Simulation summary

r2SCAN meta-GGA gives interstitial B at the Σ3 (111)[1-10] symmetric tilt grain boundary in CsCl-type RuAl (one solute atom per 0.62 nm²) (remark: not checked against measurements) a segregation energy at the most stable site, relative to an interstitial site in bulk RuAl (negative = favourable) of -0.14 eV.